DFT results

harmonic transition-state theory on optB88-vdW//rev-vdW-DF2 predicts that the reaction Ru(Me-amd)2(CO)2* + O* → Ru(Me-amd)(CO)2* + CH3NC(CH3)(O)NCH3* on Ru(0001) (Me-amd: N,N'-dimethylacetamidinate) (remark: the same calculation in rev-vdW-DF2 missed its lab check on barriers; a ligand is bound by another atom than usual; the saddle is only one stage's, and another may be higher; the barrier may be far too high, as the path may not begin at the reactant's lowest pose; DFT didn't follow the whole path) has a log10 k$_b$ (s⁻¹ per site, unit coverages) at 300 °C of -0.9.